First-principles data

r2SCAN meta-GGA predicts that a (010) slab of Na4P4SiSr2 (No. 9) has an IP of 2.51 eV. r2SCAN meta-GGA gives thulium manganese silicide (TmMnSi) (No. 62) a bulk modulus of 90 GPa.